{"formula": "cubic Y2O3", "sg": "Ia-3", "case": "N on O's site next to Si on Y's site, charge +3, spin 1/2, on the Y site with 6 O at a mean 2.28 Å, about C1 symmetry", "xc": "r2SCAN on HSE06 geometries", "total nitrogen spin population [electrons]": 0.73, "total oxygen spin population [electrons]": 0.27, "total silicon spin population [electrons]": 0.00, "total yttrium spin population [electrons]": 0.01}
{"formula": "Si2N2O", "sg": "Cmc21, no. 36", "case": "Sc dopant on a Si site, Q = +1, S = 1, ~C1", "xc": "DD-PBE0 on HSE06 geometries", "total nitrogen spin population [electrons]": 1.89, "total oxygen spin population [electrons]": 0.12, "total scandium spin population [electrons]": -0.01, "total silicon spin population [electrons]": 0.00}